[HSE] Al4HgSb4S in R3m: mean electron effective mass = 0.14 electron masses